Simulation summary

formula & system & method & remark & result \\
\hline
CH$_3$C(O)$_2$CHCO adsorbed on the Ir (100) facet & - & rev-vdW-DF2 & this method missed its lab check & energy of formation from CH$_4$(g), H$_2$O(g) and H$_2$(g) 3.83 eV \\
substitutional nitrogen impurity (N_O) in an amorphous oxide of Ga and Zn in the atomic ratio 1:1 & at an O site originally bonded to Ga at 1.85 Å, Ga at 1.89 Å, Zn at 2.12 Å, Zn at 2.25 Å, Fermi level at the conduction band minimum, against ½N2 and ½O2 & r²SCAN & a learned potential made the glass; not checked against measurements, and a related check on crystals missed; one site in one model; the holes would rather be in the valence band & formation energy of the defect in the +1 charge state 6.25 eV \\
V_Si near the Si$_3$N$_4$/Si(001) interface & 3.8 Å into the Si from interface 1, at a site bonded to 4 Si, Fermi level at the VBM of Si, against Si & HSE & one site in one model; not checked against measurements & formation energy, charge state +1 2.94 eV \\
COOH adsorbed on Mo(110) precovered with 1.1 PhMe per nm² & 1.75 nm² cell & r²SCAN+rVV10//rev-vdW-DF2 & the same calculation in rev-vdW-DF2 missed its lab check on clean surfaces & energy of formation from H$_2$O(g), CH$_4$(g) and H$_2$(g) 0.59 eV \\
acac adsorbed on Al/Ru-terminated RuAl(110) & acac: acetylacetonate & rev-vdW-DF2 & this method missed its lab check & energy of formation from CH$_4$(g), H$_2$O(g) and H$_2$(g) 3.37 eV \\
Hf(N(CH3)2)3Cp adsorbed on Si-terminated HfSi(210) (axes b < c < a) & - & r²SCAN+rVV10//rev-vdW-DF2 & the same calculation in rev-vdW-DF2 missed its lab check & formation energy relative to gas-phase Hf(N(CH$_3$)$_2$)3Cp -1.80 eV; ΔE$_f$ [Hf(s), CH$_4$(g), NH$_3$(g), H$_2$(g) reference] 8.57 eV \\
interstitial O near the interface of orthorhombic Hf0.5Zr0.5O2(100) on amorphous SiO2 & 0.4 Å into the orthorhombic Hf0.5Zr0.5O2 from interface 1, bonded to 1 Hf + 2 O at charge +2, bonded to 1 Hf + 1 Si + 1 Zr at charge -2, Fermi level at the VBM of orthorhombic Hf0.5Zr0.5O2, against O2 molecules & r²SCAN & one site in one model; the defect moves or rebonds away from this site; not checked against measurements & formation energy, charge state 0 0.97 eV; formation energy, charge state -1 2.63 eV; formation energy, charge state -2 3.47 eV \\
substitutional fluorine impurity (F_O) in an amorphous oxide of In and Zn in the atomic ratio 1:1 & at an O site originally bonded to Zn at 1.97 Å, In at 2.17 Å, In at 2.17 Å, In at 2.22 Å, Fermi level at the conduction band minimum, against ½F2 and ½O2 & DD-PBE0 & a learned potential made the glass; not checked against measurements; one site in one model & formation energy of the defect in the +1 charge state -1.70 eV \\